Calculated properties

La2Zn4In3Ga in P-4m2 by DFT (r2SCAN) → average QTAIM charge of La 1.45 e, average QTAIM charge of Zn -0.31 e, average QTAIM charge of In -0.42 e, average QTAIM charge of Ga -0.40 e
Ca4MgAu in F-43m by DFT (r2SCAN) → average QTAIM charge of Ca 1.15 e, average QTAIM charge of Mg -1.79 e, average QTAIM charge of Au -2.80 e
Rb5O2F in Cmcm by r2SCAN+rVV10 → average QTAIM charge of Rb 0.77 e, average QTAIM charge of O -1.49 e, average QTAIM charge of F -0.89 e
KCuPO4 in P21 by r2SCAN+U → average QTAIM charge of K 0.88 e, average QTAIM charge of Cu 1.28 e, average QTAIM charge of P 3.86 e, average QTAIM charge of O -1.50 e